First-principles data

Li3H2F (P-3m1)
functional: PBEsol
formation energy: -1.28 eV per atom

Ba3STe2 (I4/mmm)
functional: PBEsol
formation energy: -1.85 eV per atom

In5P4Sb (I-4m2)
functional: r2SCAN
formation energy: -0.32 eV per atom

LaRu2RhB2 (Cmmm)
functional: PBEsol
formation energy: -0.54 eV per atom

MoTe3S8 (R-3m)
functional: rev-vdW-DF2
remark: doubtful: it includes the strain energy of another functional's geometry
formation energy: -0.17 eV per atom

Y4Sn3Ge (Cm)
functional: r2SCAN
formation energy: -0.88 eV per atom

P3O4Br (P4/mmm)
functional: LDA
formation energy: -0.94 eV per atom

AgHg2BTe4 (I-4)
functional: AM05
formation energy: 0.02 eV per atom

Ga3PO7 (R3m)
functional: LDA
formation energy: -2.25 eV per atom

HP3-SiS2
functional: PET-MAD-S 1.6 (machine-learned potential)
formation energy: -0.77 eV per atom
experiment: SiS2 (Ibam): formation enthalpy -250.6 kJ/mol, or -0.8658 eV/atom (298 K)

NaAlS2 (I-42d)
functional: PBEsol
formation energy: -1.22 eV per atom

ZnAsS (Pmn21)
functional: BEEF-vdW
remark: doubtful: it relaxed to a cell whose proportions differ from the given one's by over 8%
formation energy: -0.19 eV per atom